Calculated properties

We ran DFT (r2SCAN) on Ga4Zn3La in No. 123 and found that its g(E_F) is 0.18 per eV per atom.
We ran r2SCAN+rVV10 on K4AsH in No. 15 and found that its first-neighbor distance r(K–H) is 2.86 Å and its first-neighbor distance r(K–As) is 3.26 Å.
We ran DFT (r2SCAN) on Co2HfSc2 in No. 15 and found that its small-sphere absorption in water over the 400–700 nm range is 14 μm²/μm³ and its small-sphere absorption in water over the 700–1350 nm range is 4.3 μm²/μm³.
We ran DFT (r2SCAN) on TaV2Au2 in I4/mmm and found that its imaginary dielectric function ε_2 (interband only) at 0.5 eV is 52, its imaginary dielectric function ε_2 (interband only) at 0.75 eV is 39, its imaginary dielectric function ε_2 (interband only) at 1 eV is 35, its imaginary dielectric function ε_2 (interband only) at 1.25 eV is 32, its imaginary dielectric function ε_2 (interband only) at 1.5 eV is 29 and its imaginary dielectric function ε_2 (interband only) at 2 eV is 28.
We ran DFT (r2SCAN) on MoBa3N4 in No. 61 and found that its E_form is -1.08 eV atom⁻¹.
We ran DFT (r2SCAN) on KPuO5As in No. 15 and found that its cell volume per atom is 16.2 Å³/atom.
When SnZn2Au2 in No. 127 is calculated with DFT (r2SCAN), the first-neighbor distance r(Au–Zn) is 2.71 Å and the d_NN(Sn–Sn) is 2.92 Å.
We ran DFT (r2SCAN) on CaH4As2O8 in P-1 and found that its bulk modulus K is 45 GPa.